formula; symmetry; theory; remark; enthalpy of formation [eV/atom]
monoclinic Mg2Zn3Se3TeS; Cm; rev-vdW-DF2; doubtful: it includes the strain energy of another functional's geometry; -0.87
Mg4LaAl3; P4/mmm; HSE06; -; -0.16
CaSn3Se4; Pm-3m; BEEF-vdW; -; -0.84
Ru2NiAl3; P4/mmm; r2SCAN; -; -0.73